Calculated properties

1. Au3 Ba1 Ga1 (I4mm): r2SCAN meta-GGA electric field gradient (EFG) Vzz at barium nuclei -2.69 ×10²¹ V/m², asymmetry parameter η of the Ba EFG tensor 0.00, absolute value of the nuclear quadrupole coupling constant of barium 15.3 MHz, highest nuclear quadrupole resonance frequency of barium 7.67 MHz, electric field gradient (EFG) Vzz at gallium nuclei -1.22 ×10²¹ V/m², asymmetry parameter η of the Ga EFG tensor 0.00